Relaxed structures from a DFT study of Cu substituting for Mo at the coincidence interface of tetragonal MoSi2(110) with two sheets of graphene

They can include metastable forms and reference structures, such as a clean host or a free molecule. Learned potentials proposed many of the starting structures, and made any amorphous part.

A periodic cell (CuMo26Si54), relaxed in r2SCAN+rVV10:
81
Lattice="9.5909 0 0 0 9.5909 0 4.7955 4.7955 11.7096" pbc="T T T"
Mo 0.001 3.216 0.002
Mo 3.201 3.198 0.002
Mo 6.393 3.197 0.002
Mo 0.001 6.371 0.003
Mo 3.201 6.39 0.002
Mo 6.393 6.39 0.002
Mo 3.22 9.589 0.003
Mo 6.374 9.589 0.002
Cu 9.588 9.584 0.003
Si 1.614 1.61 1.278
Si 4.797 1.608 1.298
Si 7.981 1.609 1.279
Si 1.611 4.793 1.298
Si 4.797 4.794 1.283
Si 7.981 4.793 1.298
Si 1.613 7.977 1.278
Si 4.797 7.978 1.298
Si 7.981 7.977 1.279
Si 3.199 3.195 2.622
Si 6.394 3.194 2.622
Si 9.592 3.198 2.611
Si 3.198 6.39 2.622
Si 6.394 6.39 2.622
Si 9.592 6.385 2.611
Si 3.202 9.588 2.611
Si 6.389 9.588 2.611
Si 9.591 9.587 2.649
Mo 4.795 4.792 3.908
Mo 7.991 4.792 3.911
Mo 11.191 4.792 3.91
Mo 1.595 7.992 3.892
Mo 4.796 7.987 3.911
Mo 7.996 7.992 3.893
Mo 1.595 11.182 3.891
Mo 4.796 11.187 3.911
Mo 7.996 11.182 3.892
Si 3.194 3.191 5.193
Si 6.396 3.191 5.193
Si 9.591 3.195 5.191
Si 3.194 6.393 5.193
Si 6.396 6.393 5.194
Si 9.591 6.388 5.191
Si 3.199 9.587 5.191
Si 6.392 9.587 5.191
Si 9.591 9.588 5.195
Si 4.796 4.792 6.519
Si 7.994 4.792 6.523
Si 11.188 4.792 6.523
Si 4.795 7.991 6.523
Si 7.99 7.986 6.521
Si 11.192 7.986 6.521
Si 4.795 11.184 6.523
Si 7.99 11.189 6.521
Si 11.192 11.189 6.52
Mo 6.39 6.387 7.823
Mo 9.591 6.392 7.804
Mo 12.791 6.388 7.822
Mo 3.195 9.588 7.804
Mo 6.395 9.588 7.804
Mo 9.591 9.588 7.806
Mo 6.391 12.788 7.822
Mo 9.591 12.783 7.803
Mo 12.791 12.788 7.822
Si 4.795 4.792 9.065
Si 7.997 4.793 9.104
Si 11.184 4.793 9.103
Si 4.796 7.995 9.103
Si 7.994 7.991 9.092
Si 11.189 7.99 9.093
Si 4.796 11.182 9.103
Si 7.993 11.186 9.092
Si 11.19 11.187 9.092
Si 6.409 6.406 10.437
Si 9.592 6.404 10.416
Si 12.777 6.405 10.436
Si 6.407 9.589 10.416
Si 9.593 9.589 10.431
Si 12.777 9.589 10.416
Si 6.408 12.774 10.436
Si 9.592 12.774 10.416
Si 12.776 12.773 10.435

A periodic cell (C52CuMo23Si48), relaxed in r2SCAN+rVV10 with the first 38 atoms held:
124
Lattice="9.0194 0 0 4.4882 7.8234 0 0.1431 -0.2157 21.3268" pbc="T T T"
C 0.229 -0.022 15.705
C 7.858 0.377 15.692
C 2.656 0.578 15.69
C 1.267 0.98 15.689
C 5.082 1.182 15.696
C 3.694 1.58 15.695
C 7.508 1.781 15.691
C 6.119 2.185 15.692
C 9.935 2.381 15.688
C 8.547 2.784 15.687
C 3.344 2.985 15.715
C 10.973 3.387 15.701
C 5.771 3.59 15.687
C 4.384 3.991 15.701
C 8.198 4.189 15.678
C 6.811 4.592 15.677
C 10.623 4.79 15.678
C 9.237 5.19 15.684
C 4.03 5.392 15.701
C 11.661 5.792 15.689
C 6.461 5.994 15.694
C 5.07 6.396 15.718
C 8.884 6.595 15.711
C 7.495 6.999 15.694
C 11.312 7.197 15.695
C 9.923 7.601 15.713
Si 2.821 0.325 19.046
Si 11.767 5.507 19.044
Si 7.336 0.313 19.058
Si 5.017 1.593 19.059
Si 9.534 1.587 19.059
Mo 2.789 2.919 19.106
Mo 7.305 2.905 19.115
Si 5.071 4.234 19.056
Si 9.578 4.234 19.067
Si 7.263 5.503 19.064
Mo 5.035 6.819 19.105
Mo 9.533 6.828 19.109
Si 2.657 0.532 2.215
Si 7.169 0.531 2.223
Si 4.894 1.828 2.214
Si 9.403 1.828 2.223
Mo 2.642 3.139 2.223
Mo 7.154 3.136 2.226
Si 4.902 4.445 2.224
Si 9.413 4.445 2.228
Si 7.139 5.738 2.224
Si 11.648 5.739 2.227
Mo 4.887 7.046 2.225
Mo 9.399 7.045 2.222
Mo 3.775 1.183 4.458
Mo 8.285 1.184 4.484
Si 1.522 2.492 4.477
Si 6.042 2.496 4.467
Si 3.761 3.789 4.477
Si 8.27 3.786 4.487
Mo 6.02 5.095 4.485
Mo 10.529 5.095 4.494
Si 3.769 6.404 4.487
Si 8.277 6.401 4.478
Si 5.997 7.694 4.467
Si 10.517 7.699 4.477
Si 2.651 0.536 6.668
Si 4.898 1.837 6.668
Mo 2.649 3.13 6.72
Mo 7.13 3.129 6.741
Mo 4.908 7.069 6.743
Mo 9.388 7.067 6.72
Si 7.173 0.539 6.769
Si 9.397 1.836 6.769
Si 4.902 4.457 6.768
Si 9.416 4.455 6.771
Si 7.134 5.74 6.769
Si 11.64 5.743 6.771
Cu 3.776 1.188 8.686
Mo 8.285 1.193 8.922
Mo 6.014 5.1 8.919
Mo 10.528 5.101 8.904
Si 6.048 2.505 9.012
Si 10.555 2.53 9.006
Si 3.728 3.798 9
Si 8.245 3.783 9.043
Si 8.306 6.404 9
Si 12.807 6.424 9.045
Si 5.987 7.695 9.019
Si 10.503 7.674 9.004
C 4.058 0.017 12.413
C 2.671 0.42 12.406
C 6.484 0.617 12.412
C 5.096 1.019 12.413
C 8.913 1.221 12.396
C 7.522 1.622 12.405
C 2.321 1.824 12.404
C 9.952 2.225 12.4
C 4.747 2.423 12.411
C 3.36 2.826 12.409
C 7.173 3.026 12.418
C 5.787 3.425 12.411
C 9.599 3.628 12.403
C 8.211 4.028 12.412
C 3.009 4.23 12.409
C 10.639 4.632 12.402
C 5.434 4.83 12.392
C 4.045 5.233 12.408
C 7.861 5.434 12.411
C 6.473 5.836 12.396
C 10.286 6.036 12.414
C 8.897 6.436 12.419
C 12.713 6.637 12.412
C 11.324 7.038 12.417
C 6.12 7.241 12.406
C 4.732 7.64 12.41
Mo 3.919 0.962 21.309
Mo 8.431 0.958 21.312
Si 1.677 2.274 21.272
Si 6.189 2.273 21.271
Si 3.898 3.561 21.272
Si 8.408 3.558 21.274
Mo 6.164 4.872 21.314
Mo 10.675 4.872 21.311
Si 3.921 6.184 21.268
Si 8.43 6.185 21.274
Si 6.141 7.469 21.267
Si 10.651 7.47 21.272

A periodic cell (C52CuMo23Si48), relaxed in r2SCAN+rVV10 with the first 38 atoms held:
124
Lattice="9.0194 0 0 4.4882 7.8234 0 0.1431 -0.2157 21.3268" pbc="T T T"
C 0.229 -0.022 15.705
C 7.858 0.377 15.692
C 2.656 0.578 15.69
C 1.267 0.98 15.689
C 5.082 1.182 15.696
C 3.694 1.58 15.695
C 7.508 1.781 15.691
C 6.119 2.185 15.692
C 9.935 2.381 15.688
C 8.547 2.784 15.687
C 3.344 2.985 15.715
C 10.973 3.387 15.701
C 5.771 3.59 15.687
C 4.384 3.991 15.701
C 8.198 4.189 15.678
C 6.811 4.592 15.677
C 10.623 4.79 15.678
C 9.237 5.19 15.684
C 4.03 5.392 15.701
C 11.661 5.792 15.689
C 6.461 5.994 15.694
C 5.07 6.396 15.718
C 8.884 6.595 15.711
C 7.495 6.999 15.694
C 11.312 7.197 15.695
C 9.923 7.601 15.713
Si 2.821 0.325 19.046
Si 11.767 5.507 19.044
Si 7.336 0.313 19.058
Si 5.017 1.593 19.059
Si 9.534 1.587 19.059
Mo 2.789 2.919 19.106
Mo 7.305 2.905 19.115
Si 5.071 4.234 19.056
Si 9.578 4.234 19.067
Si 7.263 5.503 19.064
Mo 5.035 6.819 19.105
Mo 9.533 6.828 19.109
Si 2.658 0.518 2.221
Si 7.167 0.518 2.213
Si 4.893 1.815 2.221
Si 9.405 1.814 2.213
Mo 2.644 3.123 2.224
Mo 7.152 3.124 2.221
Si 4.902 4.43 2.226
Si 9.412 4.431 2.222
Si 7.138 5.725 2.226
Si 11.649 5.725 2.222
Mo 4.889 7.031 2.221
Mo 9.396 7.033 2.223
Mo 3.775 1.163 4.481
Mo 8.285 1.163 4.456
Si 1.532 2.476 4.465
Si 6.031 2.472 4.474
Si 3.759 3.766 4.484
Si 8.272 3.769 4.475
Mo 6.019 5.075 4.492
Mo 10.529 5.075 4.482
Si 3.767 6.381 4.475
Si 8.279 6.384 4.485
Si 6.007 7.678 4.475
Si 10.507 7.674 4.465
Si 7.162 0.51 6.665
Si 9.407 1.811 6.667
Mo 2.618 3.104 6.738
Mo 7.159 3.104 6.716
Mo 4.878 7.042 6.718
Mo 9.419 7.04 6.737
Si 2.662 0.512 6.763
Si 4.886 1.808 6.762
Si 4.906 4.428 6.764
Si 9.413 4.431 6.766
Si 7.13 5.716 6.766
Si 11.644 5.715 6.767
Cu 8.282 1.163 8.687
Mo 3.775 1.153 8.908
Mo 6.012 5.07 8.896
Mo 10.529 5.07 8.918
Si 1.544 2.478 9.018
Si 6.041 2.495 8.991
Si 3.737 3.748 9.029
Si 8.235 3.77 8.999
Si 3.797 6.374 9.008
Si 8.298 6.388 9.034
Si 5.995 7.643 8.997
Si 10.496 7.664 9.013
C 0.28 0.051 12.424
C 4.095 0.251 12.422
C 2.706 0.653 12.425
C 6.523 0.853 12.427
C 5.133 1.254 12.43
C 8.948 1.454 12.428
C 7.56 1.855 12.435
C 2.356 2.057 12.43
C 9.987 2.457 12.424
C 4.784 2.658 12.438
C 3.396 3.06 12.433
C 7.21 3.258 12.441
C 5.822 3.659 12.434
C 9.634 3.861 12.415
C 8.247 4.261 12.429
C 3.045 4.463 12.413
C 10.673 4.864 12.398
C 5.47 5.064 12.411
C 4.081 5.467 12.415
C 7.897 5.667 12.421
C 6.508 6.069 12.411
C 10.322 6.27 12.412
C 8.934 6.67 12.423
C 12.749 6.87 12.415
C 11.36 7.273 12.418
C 6.156 7.474 12.42
Mo 3.919 0.955 21.31
Mo 8.431 0.951 21.309
Si 1.679 2.267 21.268
Si 6.187 2.265 21.272
Si 3.898 3.553 21.269
Si 8.408 3.552 21.275
Mo 6.164 4.864 21.311
Mo 10.675 4.865 21.312
Si 3.921 6.176 21.269
Si 8.429 6.179 21.271
Si 6.143 7.463 21.27
Si 10.649 7.463 21.268

A periodic cell (C52CuMo23Si48), relaxed in r2SCAN+rVV10 with the first 38 atoms held:
124
Lattice="9.0194 0 0 4.4882 7.8234 0 0.1431 -0.2157 21.3268" pbc="T T T"
C 0.229 -0.022 15.705
C 7.858 0.377 15.692
C 2.656 0.578 15.69
C 1.267 0.98 15.689
C 5.082 1.182 15.696
C 3.694 1.58 15.695
C 7.508 1.781 15.691
C 6.119 2.185 15.692
C 9.935 2.381 15.688
C 8.547 2.784 15.687
C 3.344 2.985 15.715
C 10.973 3.387 15.701
C 5.771 3.59 15.687
C 4.384 3.991 15.701
C 8.198 4.189 15.678
C 6.811 4.592 15.677
C 10.623 4.79 15.678
C 9.237 5.19 15.684
C 4.03 5.392 15.701
C 11.661 5.792 15.689
C 6.461 5.994 15.694
C 5.07 6.396 15.718
C 8.884 6.595 15.711
C 7.495 6.999 15.694
C 11.312 7.197 15.695
C 9.923 7.601 15.713
Si 2.821 0.325 19.046
Si 11.767 5.507 19.044
Si 7.336 0.313 19.058
Si 5.017 1.593 19.059
Si 9.534 1.587 19.059
Mo 2.789 2.919 19.106
Mo 7.305 2.905 19.115
Si 5.071 4.234 19.056
Si 9.578 4.234 19.067
Si 7.263 5.503 19.064
Mo 5.035 6.819 19.105
Mo 9.533 6.828 19.109
Si 2.665 0.52 2.221
Si 7.176 0.519 2.225
Si 4.902 1.813 2.22
Si 9.412 1.813 2.225
Mo 2.65 3.122 2.224
Mo 7.163 3.119 2.221
Si 4.909 4.43 2.214
Si 9.421 4.43 2.222
Si 7.147 5.726 2.214
Si 11.656 5.727 2.221
Mo 4.894 7.036 2.221
Mo 9.406 7.035 2.223
Mo 3.787 1.163 4.48
Mo 8.297 1.163 4.491
Si 1.537 2.472 4.483
Si 6.045 2.47 4.474
Si 3.764 3.763 4.464
Si 8.285 3.767 4.475
Mo 6.031 5.076 4.456
Mo 10.541 5.075 4.481
Si 3.777 6.384 4.475
Si 8.297 6.388 4.465
Si 6.017 7.681 4.474
Si 10.525 7.678 4.483
Mo 2.679 3.13 6.735
Mo 7.159 3.13 6.714
Si 4.91 4.424 6.666
Si 7.156 5.723 6.666
Mo 4.907 7.017 6.719
Mo 9.388 7.013 6.737
Si 2.674 0.518 6.762
Si 7.187 0.519 6.765
Si 4.904 1.802 6.76
Si 9.411 1.807 6.765
Si 9.432 4.425 6.766
Si 11.656 5.721 6.767
Cu 6.034 5.069 8.686
Mo 3.793 1.151 8.906
Mo 8.3 1.171 8.896
Mo 10.551 5.069 8.917
Si 1.564 2.479 9.032
Si 6.076 2.459 8.988
Si 3.761 3.748 9.008
Si 8.276 3.739 9.001
Si 8.314 6.383 9.015
Si 12.813 6.418 9.009
Si 5.988 7.682 8.998
Si 10.51 7.661 9.029
C 9.155 -0.022 12.429
C 3.95 0.179 12.418
C 2.561 0.581 12.421
C 6.377 0.78 12.422
C 4.989 1.183 12.422
C 8.804 1.382 12.408
C 7.414 1.784 12.418
C 2.212 1.987 12.423
C 9.843 2.387 12.408
C 4.639 2.587 12.435
C 3.251 2.989 12.435
C 7.064 3.188 12.426
C 5.677 3.59 12.432
C 9.491 3.789 12.401
C 8.102 4.19 12.411
C 2.902 4.392 12.421
C 10.53 4.793 12.397
C 5.327 4.994 12.428
C 3.938 5.395 12.429
C 7.751 5.596 12.413
C 6.363 5.997 12.421
C 10.178 6.199 12.409
C 8.789 6.599 12.417
C 12.606 6.799 12.427
C 11.216 7.201 12.422
C 6.012 7.401 12.424
Mo 3.923 0.955 21.31
Mo 8.435 0.951 21.31
Si 1.681 2.266 21.27
Si 6.192 2.264 21.273
Si 3.901 3.553 21.268
Si 8.412 3.551 21.274
Mo 6.168 4.865 21.311
Mo 10.679 4.865 21.311
Si 3.925 6.178 21.269
Si 8.435 6.18 21.27
Si 6.146 7.464 21.269
Si 10.655 7.464 21.269

A periodic cell (C52CuMo23Si48), relaxed in r2SCAN+rVV10 with the first 38 atoms held:
124
Lattice="9.0194 0 0 4.4882 7.8234 0 0.1431 -0.2157 21.3268" pbc="T T T"
C 0.229 -0.022 15.705
C 7.858 0.377 15.692
C 2.656 0.578 15.69
C 1.267 0.98 15.689
C 5.082 1.182 15.696
C 3.694 1.58 15.695
C 7.508 1.781 15.691
C 6.119 2.185 15.692
C 9.935 2.381 15.688
C 8.547 2.784 15.687
C 3.344 2.985 15.715
C 10.973 3.387 15.701
C 5.771 3.59 15.687
C 4.384 3.991 15.701
C 8.198 4.189 15.678
C 6.811 4.592 15.677
C 10.623 4.79 15.678
C 9.237 5.19 15.684
C 4.03 5.392 15.701
C 11.661 5.792 15.689
C 6.461 5.994 15.694
C 5.07 6.396 15.718
C 8.884 6.595 15.711
C 7.495 6.999 15.694
C 11.312 7.197 15.695
C 9.923 7.601 15.713
Si 2.821 0.325 19.046
Si 11.767 5.507 19.044
Si 7.336 0.313 19.058
Si 5.017 1.593 19.059
Si 9.534 1.587 19.059
Mo 2.789 2.919 19.106
Mo 7.305 2.905 19.115
Si 5.071 4.234 19.056
Si 9.578 4.234 19.067
Si 7.263 5.503 19.064
Mo 5.035 6.819 19.105
Mo 9.533 6.828 19.109
Si 2.658 0.526 2.225
Si 7.168 0.526 2.221
Si 4.894 1.821 2.225
Si 9.405 1.819 2.221
Mo 2.645 3.126 2.221
Mo 7.153 3.128 2.224
Si 4.903 4.436 2.222
Si 9.412 4.437 2.213
Si 7.138 5.733 2.222
Si 11.649 5.733 2.213
Mo 4.889 7.041 2.224
Mo 9.396 7.044 2.221
Mo 3.776 1.174 4.491
Mo 8.285 1.175 4.481
Si 1.524 2.48 4.474
Si 6.035 2.483 4.485
Si 3.764 3.777 4.474
Si 8.263 3.773 4.464
Mo 6.019 5.086 4.482
Mo 10.53 5.085 4.456
Si 3.777 6.399 4.465
Si 8.277 6.394 4.476
Si 6.004 7.689 4.484
Si 10.517 7.691 4.475
Mo 2.635 3.143 6.718
Mo 7.175 3.144 6.736
Si 9.406 4.435 6.667
Si 11.652 5.737 6.667
Mo 4.863 7.032 6.739
Mo 9.405 7.027 6.715
Si 2.664 0.528 6.764
Si 7.17 0.535 6.767
Si 4.888 1.816 6.763
Si 9.401 1.82 6.764
Si 4.904 4.439 6.764
Si 7.128 5.733 6.764
Cu 10.526 5.088 8.689
Mo 3.782 1.159 8.89
Mo 8.29 1.19 8.916
Mo 6.004 5.085 8.913
Si 1.566 2.478 9.001
Si 6.054 2.493 9.022
Si 3.747 3.735 9.002
Si 8.239 3.776 9.023
Si 8.285 6.412 8.99
Si 12.804 6.417 9.023
Si 5.983 7.677 9.035
Si 10.492 7.69 8.998
C 0.278 -0.084 12.421
C 4.093 0.118 12.436
C 2.704 0.521 12.431
C 6.518 0.718 12.429
C 5.131 1.121 12.438
C 8.947 1.321 12.409
C 7.557 1.723 12.416
C 2.355 1.926 12.441
C 9.987 2.326 12.425
C 4.781 2.525 12.44
C 3.393 2.928 12.447
C 7.208 3.127 12.43
C 5.82 3.527 12.427
C 9.635 3.73 12.428
C 8.245 4.129 12.425
C 3.041 4.331 12.438
C 10.672 4.733 12.436
C 5.468 4.932 12.407
C 4.078 5.334 12.425
C 7.895 5.535 12.425
C 6.507 5.936 12.409
C 10.32 6.135 12.438
C 8.932 6.537 12.437
C 12.747 6.737 12.425
C 11.357 7.138 12.433
C 6.154 7.341 12.419
Mo 3.919 0.959 21.309
Mo 8.431 0.955 21.312
Si 1.678 2.269 21.271
Si 6.188 2.268 21.271
Si 3.899 3.556 21.271
Si 8.407 3.554 21.272
Mo 6.165 4.868 21.313
Mo 10.675 4.869 21.309
Si 3.923 6.181 21.266
Si 8.43 6.183 21.273
Si 6.143 7.467 21.268
Si 10.651 7.468 21.271

A periodic cell (C52CuMo23Si48), relaxed in r2SCAN+rVV10 with the first 38 atoms held:
124
Lattice="9.0194 0 0 4.4882 7.8234 0 0.1431 -0.2157 21.3268" pbc="T T T"
C 0.229 -0.022 15.705
C 7.858 0.377 15.692
C 2.656 0.578 15.69
C 1.267 0.98 15.689
C 5.082 1.182 15.696
C 3.694 1.58 15.695
C 7.508 1.781 15.691
C 6.119 2.185 15.692
C 9.935 2.381 15.688
C 8.547 2.784 15.687
C 3.344 2.985 15.715
C 10.973 3.387 15.701
C 5.771 3.59 15.687
C 4.384 3.991 15.701
C 8.198 4.189 15.678
C 6.811 4.592 15.677
C 10.623 4.79 15.678
C 9.237 5.19 15.684
C 4.03 5.392 15.701
C 11.661 5.792 15.689
C 6.461 5.994 15.694
C 5.07 6.396 15.718
C 8.884 6.595 15.711
C 7.495 6.999 15.694
C 11.312 7.197 15.695
C 9.923 7.601 15.713
Si 2.821 0.325 19.046
Si 11.767 5.507 19.044
Si 7.336 0.313 19.058
Si 5.017 1.593 19.059
Si 9.534 1.587 19.059
Mo 2.789 2.919 19.106
Mo 7.305 2.905 19.115
Si 5.071 4.234 19.056
Si 9.578 4.234 19.067
Si 7.263 5.503 19.064
Mo 5.035 6.819 19.105
Mo 9.533 6.828 19.109
Si 2.657 0.52 2.219
Si 7.172 0.522 2.225
Si 4.901 1.82 2.219
Si 9.404 1.815 2.231
Mo 2.646 3.126 2.235
Mo 7.157 3.126 2.226
Si 4.908 4.436 2.231
Si 9.412 4.433 2.221
Si 7.141 5.729 2.227
Si 11.655 5.732 2.221
Mo 4.891 7.037 2.226
Mo 9.4 7.038 2.225
Mo 3.776 1.176 4.465
Mo 8.283 1.165 4.486
Si 1.523 2.474 4.482
Si 6.031 2.472 4.474
Si 3.771 3.776 4.482
Si 8.283 3.778 4.475
Mo 6.031 5.085 4.488
Mo 10.537 5.074 4.469
Si 3.764 6.385 4.476
Si 8.29 6.394 4.486
Si 6.017 7.688 4.474
Si 10.511 7.68 4.486
Si 2.674 0.534 6.745
Si 4.879 1.812 6.743
Mo 2.648 3.122 6.715
Mo 7.158 3.123 6.722
Mo 4.892 7.035 6.723
Cu 9.405 7.03 6.715
Si 7.219 0.545 6.765
Si 9.412 1.817 6.774
Si 4.904 4.43 6.774
Si 9.437 4.43 6.753
Si 7.097 5.699 6.768
Si 11.643 5.708 6.753
Mo 3.809 1.119 8.867
Mo 8.291 1.172 8.923
Mo 6.017 5.079 8.924
Mo 10.519 5.102 8.881
Si 1.575 2.492 9.027
Si 6.054 2.473 8.99
Si 3.731 3.738 9.023
Si 8.256 3.768 9.011
Si 8.304 6.385 9.007
Si 12.802 6.4 9.01
Si 6 7.67 9.002
Si 10.51 7.662 9.004
C 0.203 -0.078 12.392
C 4.017 0.123 12.397
C 2.628 0.526 12.395
C 6.444 0.723 12.398
C 5.056 1.126 12.401
C 8.873 1.327 12.38
C 7.482 1.728 12.387
C 2.28 1.932 12.401
C 9.912 2.332 12.39
C 4.706 2.53 12.405
C 3.319 2.933 12.407
C 7.133 3.132 12.402
C 5.746 3.532 12.396
C 9.558 3.734 12.39
C 8.17 4.134 12.396
C 2.968 4.336 12.395
C 10.597 4.737 12.384
C 5.393 4.937 12.373
C 4.004 5.34 12.391
C 7.821 5.54 12.392
C 6.432 5.943 12.377
C 10.245 6.142 12.393
C 8.856 6.542 12.4
C 12.672 6.742 12.396
C 11.283 7.145 12.4
C 6.079 7.347 12.391
Mo 3.919 0.959 21.31
Mo 8.432 0.953 21.316
Si 1.679 2.268 21.274
Si 6.19 2.267 21.272
Si 3.901 3.555 21.274
Si 8.409 3.553 21.274
Mo 6.167 4.867 21.317
Mo 10.678 4.865 21.311
Si 3.923 6.179 21.269
Si 8.433 6.182 21.274
Si 6.143 7.465 21.269
Si 10.651 7.464 21.272

A periodic cell (C52CuMo23Si48), relaxed in r2SCAN+rVV10 with the first 38 atoms held:
124
Lattice="9.0194 0 0 4.4882 7.8234 0 0.1431 -0.2157 21.3268" pbc="T T T"
C 0.229 -0.022 15.705
C 7.858 0.377 15.692
C 2.656 0.578 15.69
C 1.267 0.98 15.689
C 5.082 1.182 15.696
C 3.694 1.58 15.695
C 7.508 1.781 15.691
C 6.119 2.185 15.692
C 9.935 2.381 15.688
C 8.547 2.784 15.687
C 3.344 2.985 15.715
C 10.973 3.387 15.701
C 5.771 3.59 15.687
C 4.384 3.991 15.701
C 8.198 4.189 15.678
C 6.811 4.592 15.677
C 10.623 4.79 15.678
C 9.237 5.19 15.684
C 4.03 5.392 15.701
C 11.661 5.792 15.689
C 6.461 5.994 15.694
C 5.07 6.396 15.718
C 8.884 6.595 15.711
C 7.495 6.999 15.694
C 11.312 7.197 15.695
C 9.923 7.601 15.713
Si 2.821 0.325 19.046
Si 11.767 5.507 19.044
Si 7.336 0.313 19.058
Si 5.017 1.593 19.059
Si 9.534 1.587 19.059
Mo 2.789 2.919 19.106
Mo 7.305 2.905 19.115
Si 5.071 4.234 19.056
Si 9.578 4.234 19.067
Si 7.263 5.503 19.064
Mo 5.035 6.819 19.105
Mo 9.533 6.828 19.109
Si 2.662 0.526 2.23
Si 7.165 0.523 2.22
Si 4.895 1.82 2.225
Si 9.409 1.822 2.22
Mo 2.645 3.128 2.226
Mo 7.155 3.128 2.226
Si 4.9 4.434 2.221
Si 9.414 4.437 2.226
Si 7.144 5.733 2.221
Si 11.647 5.73 2.231
Mo 4.889 7.039 2.235
Mo 9.398 7.04 2.225
Mo 3.784 1.176 4.486
Mo 8.291 1.166 4.466
Si 1.518 2.477 4.474
Si 6.044 2.485 4.484
Si 3.771 3.78 4.475
Si 8.265 3.771 4.485
Mo 6.017 5.091 4.469
Mo 10.524 5.08 4.488
Si 3.764 6.389 4.484
Si 8.273 6.386 4.475
Si 6.012 7.691 4.483
Si 10.525 7.693 4.475
Si 7.19 0.529 6.748
Si 9.395 1.805 6.748
Mo 2.644 3.13 6.721
Cu 7.158 3.134 6.711
Si 4.913 4.457 6.749
Mo 4.888 7.042 6.717
Mo 9.4 7.039 6.721
Si 2.657 0.523 6.772
Si 4.85 1.794 6.76
Si 9.457 4.463 6.77
Si 7.118 5.732 6.751
Si 11.651 5.734 6.777
Mo 3.785 1.167 8.915
Mo 8.268 1.218 8.875
Mo 6.03 5.06 8.879
Mo 10.533 5.082 8.928
Si 6.055 2.497 8.987
Si 10.56 2.494 9.003
Si 3.752 3.764 8.997
Si 8.25 3.775 9.027
Si 3.805 6.424 9.039
Si 8.296 6.392 9.001
Si 5.966 7.672 9.025
Si 10.508 7.685 8.996
C 0.273 -0.102 12.399
C 4.088 0.1 12.396
C 2.698 0.502 12.398
C 6.515 0.7 12.398
C 5.126 1.102 12.4
C 8.943 1.303 12.384
C 7.552 1.704 12.392
C 2.35 1.907 12.399
C 9.981 2.307 12.389
C 4.777 2.506 12.406
C 3.389 2.909 12.404
C 7.203 3.108 12.404
C 5.816 3.508 12.402
C 9.628 3.71 12.38
C 8.24 4.11 12.392
C 3.039 4.312 12.387
C 10.668 4.713 12.366
C 5.464 4.913 12.384
C 4.075 5.316 12.392
C 7.89 5.516 12.393
C 6.502 5.918 12.386
C 10.315 6.119 12.38
C 8.926 6.519 12.396
C 12.743 6.719 12.394
C 11.354 7.121 12.395
C 6.149 7.322 12.396
Mo 3.92 0.959 21.314
Mo 8.433 0.952 21.311
Si 1.679 2.269 21.271
Si 6.19 2.269 21.273
Si 3.898 3.556 21.271
Si 8.407 3.554 21.275
Mo 6.164 4.869 21.313
Mo 10.675 4.868 21.316
Si 3.921 6.18 21.272
Si 8.431 6.183 21.273
Si 6.144 7.467 21.273
Si 10.651 7.466 21.271
